We ran GGA-PBEsol on Ni solute at the Σ19(116)[1-10] symmetric tilt GB in bcc Mo (segregant areal density 1.63 nm^-2) (remark: the same calculation in r2SCAN missed its lab check) and found that its min. E_seg, E(most stable segregation site) − E(most stable site in bulk Mo) is -1.71 eV.